DFT results

KMgBiBr6 in P312, at 3 GPa
functional: rSCAN
conduction-band effective mass: 0.72 m_0